AlSb(BO3)2 [C2, monoclinic], (001) face | r²SCAN+rVV10 | surface energy: 1.12 J/m²